{"compound": "BiZr₂", "space_group": "I4/mmm", "method": "PET-MAD-S 1.6 (machine-learned potential)", "softest optical mode frequency at q = 0 (negative if unstable) [cm⁻¹]": 55.06}
{"compound": "NiBaBr₆", "space_group": "R3̄m", "method": "PET-MAD-S 1.6 (machine-learned potential)", "C44 [GPa]": 17.13, "Hill-averaged Poisson ratio": 0.305, "polycrystalline P-wave velocity [km s⁻¹]": 2.717, "polycrystalline shear wave velocity [km s⁻¹]": 1.440, "Θ_D (elastic) [K]": 156.2}
{"compound": "In₂CsRbSe₄", "space_group": "P6̄m2", "method": "LDA (VWN)", "hole effective mass (harmonic mean over directions) [m0]": 0.628}
{"compound": "ScAs₃Se₄Te₂", "space_group": "Cm", "method": "rVV10", "remark": "doubtful: the gap is so narrow that the bands may be inverted", "hole effective mass (harmonic mean over directions) [m0]": 0.359}
{"compound": "ZnCdGeS₄", "space_group": "I4̄", "method": "r²SCAN", "average electron effective mass [m0]": 0.23}
{"compound": "Bi2O2Se", "space_group": "I4/mmm", "system": "at 5 GPa", "method": "GGA-PBEsol", "remark": "without LO-TO splitting", "highest-frequency Γ mode without LO–TO splitting [cm⁻¹]": 458}
{"compound": "CsHF", "space_group": "C2/m", "system": "-0.75% [100] uniaxial strain", "method": "CAM-B3LYP", "calculated bandgap energy [eV]": 10.3}
{"compound": "PtZrS₂Te₂", "space_group": "P3m1", "method": "rVV10", "softest optical mode frequency at q = 0 (negative if unstable) [cm⁻¹]": 21.27}
{"compound": "CoPd3Ni4", "space_group": "P4/mmm", "method": "WC", "DOS near E_F (about ±0.2 eV) [states/eV per atom]": 1.398, "electron spin polarization in an energy window around E_F [%]": -72.84, "maximum site-projected spin moment [μ_B]": 1.878}
{"compound": "LaYCu4", "space_group": "F-43m", "system": "on the lattice of LaYRu4", "method": "GGA-PBEsol", "mean nearest-neighbour (NN) spacing [angstrom]": 2.794, "mean bond length between the Cu site and its 6 nearest neighbours [angstrom]": 2.664}
{"compound": "MgCs₂BrClI₂", "space_group": "Immm", "method": "r2SCAN+D4", "remark": "doubtful", "hole effective mass (harmonic mean over directions) [m0]": 1.219}
{"compound": "SnTiZr₂S₆Se₂", "space_group": "Cm", "method": "HISS", "remark": "doubtful: it includes the strain energy of another functional's geometry", "ΔE_mix vs. P3m1 ZrTiS₃Se and P3m1 ZrSnS₃Se [meV per atom]": 23.18}
{"compound": "HgNa₂Se₂", "space_group": "I4/mmm", "method": "DFT-LDA", "calculated min. direct gap [eV]": 1.253}
{"compound": "KRb2VO4", "space_group": "I-42m", "system": "at 2.5 GPa", "method": "r2SCAN+D3(BJ)-ATM", "softest optical mode frequency at q = 0 (negative if unstable) [cm⁻¹]": 19.99, "average ε_∞": 2.736, "mean long-wavelength refractive index": 1.654, "birefringence (n_e − n_o)": -0.016}
{"compound": "Ta₂CN", "space_group": "Amm2", "method": "GGA-PBEsol", "calculated bandgap energy [eV]": 0.0}
{"compound": "Sc₆Y₂C", "space_group": "Fm3̄m", "method": "GGA-PBEsol", "compression modulus [GPa]": 50}
{"compound": "SiSn", "space_group": "P6₃mc", "system": "under biaxial strain of +1% in the (0001) plane", "method": "DFT-LDA", "strain energy per atom [meV per atom]": 2.393, "half-trace of the in-plane stress tensor (compression negative) [GPa]": 1.420}
{"compound": "chalcopyrite MgSiSb₂", "method": "DFT-LDA", "highest Γ-point phonon frequency of the simulation cell [cm⁻¹]": 343.9}
{"compound": "Al₃ZnLa", "space_group": "I4̄m2", "method": "MACE-MPA-0 (machine-learned potential)", "volume per atom [Å³/atom]": 21}
{"compound": "Pt₂Ta", "space_group": "Immm", "method": "PBEsol+SOC", "remark": "doubtful: it includes the strain energy of another functional's geometry", "ΔE (vs. I4/mmm phase) [meV per atom]": -20.89}
{"compound": "AuCu", "space_group": "P-6m2", "method": "LAK", "DOS near E_F (about ±0.2 eV) [states/eV per atom]": 0.290, "average electron speed at the Fermi level [10⁵ m/s]": 11.96}
{"compound": "L12 HfPt3", "space_group": "Pm-3m", "method": "DFT-LDA", "DOS near E_F (about ±0.2 eV) [states/eV per atom]": 0.073}
{"compound": "Sc2Pt4Cu2B", "space_group": "I4/mmm", "method": "HSE", "softest optical mode frequency at q = 0 (negative if unstable) [cm⁻¹]": 65.63}
{"compound": "TaBa₂RbO₅", "space_group": "Immm", "system": "under biaxial strain of +1.6% in the (010) plane", "method": "r2SCAN+D3(BJ)", "strain energy per atom [meV per atom]": 5.757, "half-trace of the in-plane stress tensor (compression negative) [GPa]": 3.217}
{"compound": "InCd₂AuS₄", "space_group": "I4̄2m", "method": "SCAN", "remark": "doubtful: it includes the strain energy of another functional's geometry", "formation energy from the elements [eV atom⁻¹]": -0.6}
{"compound": "BaAs₃", "space_group": "C2/m", "method": "GGA-PBEsol", "remark": "without LO-TO splitting", "highest-frequency Γ mode without LO–TO splitting [cm⁻¹]": 242}
{"compound": "HfZrZn2", "space_group": "P4mm", "method": "optB88-vdW", "DOS near E_F (about ±0.2 eV) [states/eV per atom]": 0.730, "average electron speed at the Fermi level [10⁵ m/s]": 3.458}
{"compound": "Cd2HgZnS4", "space_group": "P-4m2", "method": "PET-MAD-S 1.6 (machine-learned potential)", "remark": "without LO-TO splitting", "highest-frequency Γ mode without LO–TO splitting [cm⁻¹]": 301}
{"compound": "Pb₇Se₆Te", "space_group": "R3m", "method": "r²SCAN", "remark": "without LO-TO splitting", "highest-frequency Γ mode without LO–TO splitting [cm⁻¹]": 174}
{"compound": "BiCaAsO₆", "space_group": "P312", "system": "under biaxial strain of +0.5% in the (112̄0) plane", "method": "GGA-PBEsol", "remark": "without LO-TO splitting", "highest-frequency Γ mode without LO–TO splitting [cm⁻¹]": 636}
{"compound": "InLaS₂", "space_group": "R3m", "method": "RPA@r2SCAN", "formation energy from the elements [eV atom⁻¹]": -1.6}
{"compound": "Pb₂TeBrCl", "space_group": "C2/m", "method": "MS-B86bl", "average electron effective mass [m0]": 0.25}